- amorphous Ga-Zn-O with Ga:Zn = 5:1, Ga atom (with a share of the trapped electrons; neighbours O at 1.91, 1.91 and 1.92 Å; nearest metal Zn at 2.48 Å; 1.78 Å from the defect) at an O vacancy holding one H (charge -1; as H on metal; the missing O was bonded to 2 Ga and 2 Zn; nearest metals Zn at 1.6 Å, Ga at 1.8 Å, Ga at 2.1 Å, Zn at 2.2 Å and Ga at 3.2 Å): LAK ΔSCF on r2SCAN geometries (remark: not checked against measurements; a learned potential made the glass; metals trap two of the electrons; without the cell's charged background, about 0.2 eV higher per unit of positive charge) core-level Ga 2p binding-energy shift (relative to its element's mean in the defect-free film) -0.98 eV
- Ga2O3 (amorphous), Ga atom (with a share of the trapped electrons; neighbours O at 1.91, 1.95 and 1.97 Å; nearest metal Ga at 2.50 Å; 1.67 Å from the defect) at an O vacancy holding one H (charge -1; as H on metal; the missing O was bonded to 3 Ga; nearest metals Ga at 1.7 Å, Ga at 1.9 Å, Ga at 2.1 Å, Ga at 3.1 Å and Ga at 3.3 Å): r2SCAN ΔSCF (remark: not checked against measurements; a learned potential made the glass; metals trap two of the electrons; includes a lasting rearrangement of the glass; without the cell's charged background, about 0.2 eV higher per unit of positive charge) core-level Ga 2p binding-energy shift (relative to its element's mean in the defect-free film) -0.12 eV
- amorphous In-Ga-O with In:Ga = 1:5, Ga atom (neighbours O at 1.90, 1.93, 1.94 and 1.99 Å; H at 1.67 Å; nearest metal Ga at 2.94 Å; 1.67 Å from the defect) at an O vacancy holding two H (charge 0; as two H on metals; the missing O was bonded to 3 Ga; nearest metals Ga at 2.0 Å, Ga at 2.1 Å, Ga at 2.5 Å, Ga at 3.4 Å and In at 3.5 Å): LAK ΔSCF on r2SCAN geometries (remark: not checked against measurements; a learned potential made the glass) core-level Ga 2p binding-energy shift (relative to its element's mean in the defect-free film) 0.28 eV